Computed values

Formula & Symmetry & Functional & Remark & Enthalpy of mixing ΔH$_{mix}$ from the I222 end members KTlCu$_2$Cl$_4$ and KTlCu$_2$Br$_4$ [meV per atom] \\
\hline
KTlCu2Br2Cl2 & C2 & SCAN & doubtful: it includes the strain energy of another functional's geometry & 4.433 \\